{"compound": "otherwise H-covered Si(001)-2×1", "system": "reaction GeH3SiH3(g) → GeH2SiH3* + H* (dissociative adsorption) at neighbouring atoms of two dimers in one row (bare Si and bare Si), 2.36 nm² cell", "method": "transition-state theory on HSE06-D3(BJ)//r2SCAN+rVV10", "remark": "r2SCAN+rVV10 missed its lab check on barriers", "log10 k (s⁻¹) for barrier crossing from the adsorbed state, 1000 °C": 12.0}
{"compound": "the reaction Rh(acac)2* + H* → Rh(acac)* + Hacac* on Rh(100)", "system": "Hacac: acetylacetone (enol), acac: acetylacetonate", "method": "harmonic transition-state theory on r2SCAN+rVV10//rev-vdW-DF2", "remark": "the same calculation in rev-vdW-DF2 missed its lab check on barriers; the saddle is only one stage's, and another may be higher; DFT didn't follow the whole path", "log10(k_f/s⁻¹) at 200 °C, per site at unit coverages": 0.2, "log10(k_f/s⁻¹) at 300 °C, per site at unit coverages": 2.5, "log10(k_f/s⁻¹) at 400 °C, per site at unit coverages": 4.2, "base-10 logarithm of the per-site reverse rate constant in s⁻¹ at 300 °C and unit coverages": 2.8}
{"compound": "Si3H8/Si-terminated Mo3Si(110) with an F precoverage of 14.8 nm⁻²", "system": "1.35 nm² cell", "method": "rev-vdW-DF2", "remark": "the surface itself rearranges; the layer rearranges into a lower form than its reference; it may split as it lands; may include a further rebuilding of the surface", "net QTAIM charge on the adsorbate [e]": 0.05, "adsorption-induced work function change [eV]": -0.06, "wavenumber of the stiffest harmonic adsorbate mode [cm⁻¹]": 2165}
{"compound": "BaZrO3", "space_group": "#221", "system": "cubic perovskite structure", "method": "GGA-PBEsol", "length of lattice vector a [Å]": 4.182}